[r2SCAN] Ag2MgAsS4 [I-4]: modulus of rigidity = 6.5 GPa, Young's modulus E = 18.7 GPa, Poisson's ratio ν = 0.44, universal elastic anisotropy index = 0.56, ratio of bulk to shear moduli (K/G) = 8.65
[r2SCAN] La2Au4Zn5 [No. 69]: magnitude of CQ(Au) = 215 MHz, max. NQR freq. (Au) = 110 MHz